First-principles data

Calculations on a carbon-on-oxygen substitution in a-Zn20Sn20O60 with hybrid DFT (HSE06) (remark: this method missed its lab check; a learned potential made the glass; only 3 of 6 sites gave a value) yield a trap level σ over sites (vertical transition -1 → 0, energies from E_v) of 0.28 eV.